| Formula | Space group | Case | Functional | Remark | μ_Ni of the defect atom (local, > 0 if aligned with the cell moment) [μ_B] |
|---|---|---|---|---|---|
| cubic IrAl | Pm-3m, no. 221 | substitutional nickel impurity at the aluminum site | PBEsol | it's magnetic in only some functionals | 0.00 |
| cubic RhAl | Pm-3m, no. 221 | substitutional nickel impurity at the aluminum site | PBEsol | it's magnetic in only some functionals | 0.00 |
| cubic Ni3Si | Pm-3m, no. 221 | nickel-on-silicon antisite defect | RPBE | it's magnetic in only some functionals | 0.00 |